Simulation summary

an isolated slab with 3 metal-atom layers built from bulk P21/c Hf₀.₅Zr₀.₅O₂ in the (1̄11) orientation (hafnium and zirconium occupying alternate planes, 4 H₂O added to each face of the 44 Å² cell) was studied in r²SCAN+rVV10 (remark: not checked against measurements), where its mean cation Bader charge in cation layer 1 (counted from the surface, mean of both faces) equals 2.67 e and its mean cation Bader charge in cation layer 2 (counted from the surface, mean of both faces) equals 2.67 e.
a freestanding (101)-oriented HfO₂ thin film 8 cation layers thick, cut from the ferroelectric orthorhombic Pca2_1 phase (polar axis: c, adsorbate: O as peroxide, atoms added per face per cell: 3, cell area: 36 Å²) was studied in r²SCAN+rVV10 (remark: not checked against measurements; it may have no barrier to the lower form; only metastable), where its mean cation Bader charge in cation layer 1 (counted from the polarization's positive face) equals 2.59 e, its mean cation Bader charge in cation layer 2 (counted from the polarization's positive face) equals 2.65 e, its mean cation Bader charge in cation layer 3 (counted from the polarization's positive face) equals 2.66 e, its mean cation Bader charge in cation layer 4 (counted from the polarization's positive face) equals 2.66 e, its mean cation Bader charge in cation layer 5 (counted from the polarization's positive face) equals 2.66 e and its mean cation Bader charge in cation layer 6 (counted from the polarization's positive face) equals 2.68 e.
Within r²SCAN+rVV10, a free-standing (100) film of 2 cation layers cut from rutile (P42/mnm) SnO2 (bare) (remark: not checked against measurements) is found to have a mean cation Bader charge in cation layer 1 (counted from the surface, mean of both faces) of 2.44 e.
Within r²SCAN+rVV10, an isolated TiO₂(100) slab of 8 cation layers cleaved from bulk anatase (I41/amd) (both in-plane lattice parameters strained by +2%, bare faces) (remark: not checked against measurements) is found to have a mean cation Bader charge in cation layer 1 (counted from the surface, mean of both faces) of 2.28 e, a mean cation Bader charge in cation layer 2 (counted from the surface, mean of both faces) of 2.33 e, a mean cation Bader charge in cation layer 3 (counted from the surface, mean of both faces) of 2.36 e and a mean cation Bader charge in cation layer 4 (counted from the surface, mean of both faces) of 2.36 e.